First-principles data

beta-gallium sesquioxide, Ti_Ga–Ge_Ga, charge +1, spin 1/2, on the Ga site with 4 O at a mean 1.84 Å and the Ga site with 6 O at a mean 2.00 Å, about C1 symmetry, nucleus: Ga with 4 O at 1.83 to 1.87 Å, 3.45 Å from the atom with the most spin / PBEsol on HSE06 geometries / ⁶⁹Ga nuclear quadrupole coupling eQV_zz/h: 16.0 MHz / local spin population from Voronoi analysis: 0.001 electrons